Simulation summary

compound & space group & system & functional & remark & result \\
\hline
Ba$_{2}$HfTaO$_{6}$ & Fm$\bar{3}$m, cubic & Cs$_{\mathrm{Ba}}$, site fraction 1/8 & PBEsol & - & average DOS within approximately ±0.4 eV of the Fermi level 0.164 states/eV per atom \\
BaAuAgGe$_{2}$ & I$\bar{4}$m2, tetragonal & neutral Au$_{\mathrm{i}}$, 25-atom supercell & r2SCAN & - & average DOS within approximately ±0.4 eV of the Fermi level 0.340 states/eV per atom \\
SrAg$_{2}$Zn & R$\bar{3}$m, rhombohedral & - & PET-OMat-S (machine-learned potential) & - & C$_{44}$ 12.62 GPa; ν (Hill average) 0.313; polycrystalline longitudinal elastic wave velocity v$_{l}$ 3.211 km/s; transverse sound velocity v$_{t}$ of the polycrystalline aggregate 1.675 km/s; Θ$_{D}$ (elastic) 191.2 K \\
BaMgF4 & Cmc21 & Cu substituting for Mg, 1 in 4 & r2SCAN & - & substitution energy E$_{sub}$ 5.94 eV \\
WRh & P4/mmm, tetragonal & - & MS-PBEl & - & average DOS within approximately ±0.2 eV of the Fermi level 0.468 states/eV per atom; average band velocity magnitude at E$_{F}$ 7.440 10⁵ m/s \\
Hf3ZrMn2 & P4/mmm & neutral Zr vacancy, 24-atom cell & r2SCAN & - & average DOS within approximately ±0.4 eV of the Fermi level 1.181 states/eV per atom; spin polarisation of the electronic states near the Fermi level -33.46 %; highest spin moment of any atom 2.861 μB \\
Zr$_{3}$Ta$_{2}$Ge$_{3}$ & P6$_{3}$/mcm, hexagonal & neutral V$_{\mathrm{Ta}}$, 32-atom supercell & optB88-vdW & - & average DOS within approximately ±0.4 eV of the Fermi level 0.571 states/eV per atom \\
NaCuC$_{2}$ & P4/mmm, tetragonal & (110) slab, film thickness 7.9 Å & r2SCAN & - & E$_{vac}$ − E$_{VBM}$ 5.17 eV \\
Pd$_{9}$ZnBi$_{2}$ & P4/mmm, tetragonal & neutral Zn$_{\mathrm{Pd}}$ (site 4 of 4), 24-atom supercell & PBEsol & - & average DOS within approximately ±0.4 eV of the Fermi level 0.399 states/eV per atom \\
ordered Cd$_{0.25}$Zn$_{0.75}$Te & Pmm2, orthorhombic & neutral V$_{\mathrm{Zn}}$ (site 1 of 2), 32-atom supercell & HSE06 & - & theoretical largest spacing between adjacent energy levels near the Fermi level 1.915 eV; theoretical occupied-unoccupied gap 0.000 eV \\
Ba$_{2}$MgH$_{6}$ & P$\bar{3}$m1, trigonal & - & RPA@r²SCAN & - & heat of formation -0.56 eV per atom \\
Sr$_{2}$Ag$_{2}$Ga & C2/c, monoclinic & (100) slab, film thickness 10.0 Å & SOGGA & doubtful: it includes the strain energy of another functional's geometry & specific surface energy 0.66 J m⁻² \\
Cd$_{5}$Zn$_{5}$S$_{8}$Se$_{2}$ & Cm, monoclinic & neutral V$_{\mathrm{Zn}}$ (site 5 of 5), 40-atom supercell & r2SCAN & doubtful: the moment doesn't fit the electron count, so bands are partly filled on this k-mesh & cell spin magnetic moment 1.182 μB; highest spin moment of any atom 0.236 μB \\
CaCuF5 & P-1 & La substituting for Ca, 1 in 4 & PBEsol & not the ground state; doubtful: the cells may be in different spin or electronic states, so their differences needn't come from the stated change & cell spin magnetic moment 6.471 μB \\
Sc2Ge2Se5 & Cm & (010) surface, 10.9 Å film & PBEsol & - & specific surface energy 0.29 J m⁻² \\
CaAuGa & - & (100) film, about 8 Å thick (on the ordered crystal's own axes) & HSE06 & - & vacuum work function 2.90 eV \\